Task: estimate the PBE0-D3(BJ) result for the gas-phase reaction SeCl → Se + Cl.
Answer: Se-Cl bond length to the leaving ligand in the reactant 2.117 angstrom, total WMBO to the leaving ligand 1.16, reciprocal of the compliance constant of the bond that breaks 298 N/m, QTAIM charge of the leaving ligand in the reactant -0.30 e and bond snapping energy (electronic, unrelaxed fragments) 278 kJ/mol